Simulation summary

Sn2Zn2TeSSe2 [P3m1], at a pressure of 2 GPa by r2SCAN+rVV10 → volume 26 Å³ per atom
GeSi4C5 [P3m1] by PBEsol → elastic Debye temperature 1016 K, hole mass (harmonic mean over directions) 0.563 m_e
Y4Hf2As5P [Cm], uniaxially strained by -2.4% along [010] by PBEsol → density of states within about 0.4 eV of the Fermi level 0.284 states/eV per atom, energy relative to the unstrained cell 5.432 meV/atom, uniaxial stress, positive in tension -3.289 GPa
Cs2BaZn2Se4 [C2/m] by BEEF-vdW → volume 35 Å³ per atom